Computed values

Ti3TaN4 (Pm-3m), (110) surface, ending in half a plane of Ti2N2 over TiTaN2 by DFT-r2SCAN => surface energy γ 2.22 J/m^2
NH4Sn(SO4)F (P21/c), (010) surface, ending in H over N, from the bulk band edges by r2SCAN+rVV10 => VBM depth below vacuum 5.58 eV